DFT results

With HISS, we obtain for the In_As point defect near the HfO₂/In-terminated InAs(001) heterointerface (1.1 Å into the InAs from interface 2, the lower cation-terminated (001) face of InAs against HfO2, at a site bonded to 4 In) (remark: one site in one model; one charge is only metastable; includes a wider rearrangement of the stack; not converged with the cell's size; the same calculation in HSE06 missed its lab check) a transition level above valence band of InAs (+4/+3) of 1.00 eV.
Calculations on interstitial H near the interface of Al2O3 on In-terminated InAs(001) (2.0 Å into the InAs from interface 2, the lower cation-terminated (001) face of InAs against Al2O3, bonded to 1 As at charge +1, bonded to 1 In at charge -1) with TASK (remark: one site in one model; one charge is only metastable; includes a wider rearrangement of the stack; not converged with the cell's size; the same calculation in HSE06 missed its lab check) yield a transition level above valence band of InAs (+1/0) of 1.53 eV and a transition level above valence band of InAs (+1/-1) of 0.94 eV.